DFT results

| Compound | System | Method | Remark | Harmonic wavenumber [cm-1] |
|---|---|---|---|---|
| bare monoclinic HfO2(-111) | band of the symmetric Hf-O stretch of O bonded to two Hf (one mode per cell) at the reacting site after the step HfCl3* → HfCl2* + Cl* (earlier: HfCl4 dissociates at its bond to Cl), 1.3 nm² cell | rev-vdW-DF2 | such values missed their lab check in r2SCAN+rVV10; the product may have lower forms | 481 |